Calculated properties

When Sc3In2Al2N7 (R-3m) is calculated with optPBE-vdW (remark: doubtful: it includes the strain energy of another functional's geometry), the formation energy from the elements is -1.14 eV atom⁻¹.

We ran DFT (PBEsol) on Be$_{2}$Cu$_{4}$SnGeS$_{8}$ (C2) (remark: doubtful: it relaxed to a cell whose proportions differ from the given one's by over 8%) and found that its formation energy from the elements is -0.56 eV atom⁻¹.

We ran r²SCAN+rVV10 on CrSnO$_{4}$ (I$\bar{4}$m2) (remark: doubtful: it includes the strain energy of another functional's geometry) and found that its formation energy from the elements is -1.93 eV atom⁻¹.

We ran r²SCAN+D3(BJ) on HfZrNbS$_{6}$ (P312) and found that its formation energy from the elements is -1.63 eV atom⁻¹.

We ran r2SCAN meta-GGA on PbCdOCl$_{2}$ (P2$_{1}$/c) and found that its formation energy from the elements is -1.39 eV atom⁻¹.

When MgGaAs (C2) is calculated with r²SCAN+rVV10, the formation energy from the elements is -0.41 eV atom⁻¹.

We ran r²SCAN+D3(BJ) on Sc$_{4}$SnBiN$_{2}$ (P$\bar{6}$m2) and found that its formation energy from the elements is -1.42 eV atom⁻¹.

When BaSr3Zr2S4Te4 (Amm2) is calculated with BLYP (remark: doubtful: it includes the strain energy of another functional's geometry), the formation energy from the elements is -1.84 eV atom⁻¹.

We ran r2SCAN meta-GGA on LiCuIn4As2S4 (Pmn21) and found that its formation energy from the elements is -0.70 eV atom⁻¹.

We ran DFT (PBEsol) on Zr$_{2}$TiIr$_{2}$RhIn$_{3}$ (Amm2) and found that its formation energy from the elements is -0.61 eV atom⁻¹.

We ran DFT (PBEsol) on Pb$_{3}$SrO$_{4}$ (Cmmm) and found that its formation energy from the elements is -1.43 eV atom⁻¹.

When SrRh2Sn2 (P4/nmm) is calculated with DFT-LDA (remark: doubtful: it includes the strain energy of another functional's geometry), the formation energy from the elements is -0.64 eV atom⁻¹.

We ran HSE06 hybrid DFT on ordered Ge$_{1.5}$Si$_{1.5}$N$_{4}$ (Cc) and found that its formation energy from the elements is -0.63 eV atom⁻¹.

When VWSn (I4/mmm) is calculated with HSE06 hybrid DFT (remark: doubtful: it includes the strain energy of another functional's geometry), the formation energy from the elements is -0.02 eV atom⁻¹.

When Ta2RuAl3 (P63/mmc) is calculated with SevenNet-0 (machine-learned potential), the formation energy from the elements is -0.48 eV atom⁻¹.

When InSiTe$_{3}$ (P$\bar{3}$1m) is calculated with vdW-DF-cx, the formation energy from the elements is -0.22 eV atom⁻¹.

When In$_{3}$Ga$_{5}$Al$_{2}$P$_{6}$As$_{4}$ (C2) is calculated with r²SCAN+D3(BJ) (remark: doubtful: it includes the strain energy of another functional's geometry), the formation energy from the elements is -0.45 eV atom⁻¹.

We ran r2SCAN meta-GGA on Cs2GeF2Br3Cl (Fmm2) and found that its formation energy from the elements is -1.95 eV atom⁻¹.

When Ti$_{3}$Ta (Imm2) is calculated with DFT (PBEsol), the formation energy from the elements is 0.07 eV atom⁻¹.

We ran r²SCAN+rVV10 on MoFe$_{4}$ (I4/m) (remark: doubtful: it includes the strain energy of another functional's geometry) and found that its formation energy from the elements is 0.07 eV atom⁻¹.

When BaMg$_{2}$Au$_{4}$Zn (R$\bar{3}$m) is calculated with r²SCAN+rVV10 (remark: doubtful: it includes the strain energy of another functional's geometry), the formation energy from the elements is -0.54 eV atom⁻¹.

We ran PET-OMAD-S (machine-learned potential) on wurtzite AlAs (P63mc) and found that its formation energy from the elements is -0.43 eV atom⁻¹. Experiment gives AlAs (F-43m) a formation enthalpy of -27.8 kcal/mol (298 K).

When Na$_{3}$Li$_{2}$RuO$_{4}$ (C2) is calculated with DFT (PBEsol), the formation energy from the elements is -1.36 eV atom⁻¹.

We ran r2SCAN meta-GGA on Ni$_{6}$Cu$_{5}$Al (Immm) (remark: doubtful: it includes the strain energy of another functional's geometry) and found that its formation energy from the elements is -0.08 eV atom⁻¹.